Computed values

Q: What does r2SCAN + spin-orbit coupling give for SiO<sub>2</sub> (silica) [C2/m]?
A: The valence spin splitting is 0.00 meV, the valence spin splitting coefficient α is 0.00 eV Å, the conduction spin splitting is 0.00 meV and the conduction spin splitting coefficient α is 0.00 eV Å.

Task: estimate the r2SCAN + spin-orbit coupling result for M'-yttrium tantalate.
Answer: valence spin splitting 0.00 meV, valence spin splitting coefficient α 0.00 eV Å, conduction spin splitting 0.00 meV and conduction spin splitting coefficient α 0.00 eV Å

Q: What does r2SCAN + spin-orbit coupling give for Sr2ScTaO6 [C2/m]?
A: The valence spin splitting is 0.00 meV, the valence spin splitting coefficient α is 0.00 eV Å, the conduction split off energy is 0.24 eV, the conduction spin splitting is 0.00 meV and the conduction spin splitting coefficient α is 0.00 eV Å.

Task: estimate the r2SCAN + spin-orbit coupling result for PaIO<sub>6</sub> [R-3].
Answer: valence spin splitting 0.00 meV, valence spin splitting coefficient α 0.00 eV Å, conduction spin splitting 0.00 meV and conduction spin splitting coefficient α 0.00 eV Å